DFT results

formula, system, method, remark, result
AlH₂(CH₂CHCH₂)(ads) → AlH₂(ads) + CH₂CHCH₂(ads) on Ni₂Al₃(101̄1) with Al termination, -, rev-vdW-DF2, "this method missed its lab check; the barrier may be too low, as DFT didn't follow the whole path", "ETS − EIS, with the adsorbed reactant as initial state 0.38 eV; ETS − E(gas-phase reactant) -2.28 eV"
*CHOH → *COH + *H over Rh(100), -, r²SCAN+rVV10//rev-vdW-DF2, the same calculation in rev-vdW-DF2 missed its lab check, "ETS − EIS, with the adsorbed reactant as initial state 0.15 eV"
elementary step HCOOH* → HCO* + OH* over Ru(0001) in the presence of 2.0 preadsorbed CH₂CHCHCH₂ species per nm², slab cell with a surface area of 1.02 nm², r²SCAN+rVV10//rev-vdW-DF2, the same calculation in rev-vdW-DF2 missed its lab check on clean surfaces' barriers, "ETS − EIS, with the adsorbed reactant as initial state 0.29 eV; coverage-induced shift of the transition-state energy from its clean-surface value, both relative to the gas phase 0.10 eV"
dissociation of adsorbed SiH₃Cl into SiH₃* and Cl* on the Ni/Si-terminated (111) surface of NiSi at a Cl precoverage of 6.9 nm⁻², slab cell with a surface area of 1.16 nm², RPBE//rev-vdW-DF2, "the surface itself rearranges; the layer rearranges into a higher form than its reference, and a lower one may exist; DFT didn't follow the whole path; the reactant is unbound in this method, so this means little", "ETS − EIS, with the adsorbed reactant as initial state 2.28 eV"
the reaction Zr(MeCp)* → Zr* + (MeCp)* on Al-terminated D023-ZrAl3(110), -, rev-vdW-DF2, this method missed its lab check, "ETS − EIS, with the adsorbed reactant as initial state 2.31 eV"
the reaction Ir(cyclo[CCH2CH2CHCHCH2CH2CH])(EtCp)* → Ir(EtCp)* + cyclo[CCH2CH2CHCHCH2CH2CH]* on Si-terminated IrSi(011) (axes b < a < c), -, rev-vdW-DF2, "this method missed its lab check; the barrier may be far too high, as the path may not begin at the reactant's lowest pose", "ETS − EIS, with the adsorbed reactant as initial state 1.40 eV"
elementary step Pt(CO)₂* + * → Pt(CO)* + CO* on Pt(111), -, RPBE//rev-vdW-DF2, -, "ETS − EIS, with the adsorbed reactant as initial state 0.22 eV"
the reaction CNH2* → CNH* + H* on Al/Cu-terminated θ-CuAl2(101), -, RPBE//rev-vdW-DF2, -, "ETS − EIS, with the adsorbed reactant as initial state 1.04 eV"
reaction MoO2(acac)2* → MoO2(CH3C(O)CC(CH3)O)(acac)* + H* on Mo(110) precovered with 24.0 B per nm², "1.75 nm² cell, acac: acetylacetonate", r²SCAN+rVV10//rev-vdW-DF2, "the same calculation in rev-vdW-DF2 missed its lab check on clean surfaces' barriers; a ligand has nearly left the adsorbed molecule; the barrier may be too high, as the path starts above the reactants' lowest state; the search may have missed a lower arrangement of the layer", "ETS − EIS, with the adsorbed reactant as initial state 1.98 eV"
dissociation of adsorbed IrO(hfac) into adsorbed Ir(hfac) and adsorbed O on Ir(100), hfac: hexafluoroacetylacetonate, rev-vdW-DF2, "this method missed its lab check; the barrier may be far too high, as the path may not begin at the reactant's lowest pose", "ETS − EIS, with the adsorbed reactant as initial state 0.75 eV"
dissociation of adsorbed Al(N(CH₃)₂)3 into adsorbed Al(N(CH₃)₂)2 and N(CH₃)₂ on Al/Ru-terminated RuAl(110), -, r²SCAN+rVV10//rev-vdW-DF2, the same calculation in rev-vdW-DF2 missed its lab check; the slab's lower magnetic state isn't used, "ETS − EIS, with the adsorbed reactant as initial state 0.61 eV; ETS − E(gas-phase reactant) -2.70 eV"
CH₃CH(CH₃)NCHCH₃(ads) → CH₃CH(CH₃)NCCH₃(ads) + H(ads) on CoSi₂(110) with mixed Co/Si termination, -, optB88-vdW//rev-vdW-DF2, the same calculation in rev-vdW-DF2 missed its lab check, "ETS − EIS, with the adsorbed reactant as initial state 0.57 eV; ETS − E(gas-phase reactant) -1.27 eV"
the reaction Co(CO)4* → Co(CO)3* + CO* on Co/Si-terminated CoSi(100) precovered with 20.5 Co per nm², 1.17 nm² cell, r²SCAN+rVV10//rev-vdW-DF2, the same calculation in rev-vdW-DF2 missed its lab check on clean surfaces' barriers; the energy of spin polarization is rev-vdW-DF2's; an adsorbed state may be short-lived; it may split as it lands; the slab's lower magnetic state isn't used; the top lies below the separated reactants or products, "ETS − EIS, with the adsorbed reactant as initial state -0.02 eV"
the reaction Si2Cl6* → SiCl2SiCl3* + Cl* on Si-terminated Mo3Si(110) precovered with 14.8 F per nm², 1.35 nm² cell, optB88-vdW//rev-vdW-DF2, "the same calculation in rev-vdW-DF2 missed its lab check on clean surfaces' barriers; the surface itself rearranges; the layer rearranges into a lower form than its reference; the layer has a lower arrangement that the search missed; counts from the reactant's rearranged layer; the top may be too high, as its layer is in a higher form than the reactant's; may include a further rebuilding of the surface; a lower path may have been missed", "ETS − EIS, with the adsorbed reactant as initial state 2.48 eV"
CH₃CH(ads) → CH₂CH(ads) + H(ads) on HfN(100) with mixed Hf/N termination, -, r²SCAN+rVV10//rev-vdW-DF2, the same calculation in rev-vdW-DF2 missed its lab check, "ETS − EIS, with the adsorbed reactant as initial state 0.58 eV"
reaction HfCp2* → Hf(cyclo[CCHCHCHCH])(Cp)* + H* on Si-terminated HfSi(210) (axes b < c < a), -, optB88-vdW//rev-vdW-DF2, the same calculation in rev-vdW-DF2 missed its lab check, "ETS − EIS, with the adsorbed reactant as initial state 0.48 eV"